Calculated properties

CuInSiSe4 (I-4) | HSE06 hybrid DFT | calculated minimum direct band gap: 2.19 eV | calculated band gap with SOC: 2.14 eV
Li4OCl2 (I4/mmm) | r2SCAN meta-GGA | electron density-of-states effective mass: 0.55 m_e | N_C (300 K): 1e+19 cm^-3 | energy separation to the next conduction band: 1.48 eV | hole effective mass: 3.8 m_e | effective hole mass for density of states calculations: 9.3 m_e | effective density of states at the valence band edge at 300 K: 7.2e+20 cm^-3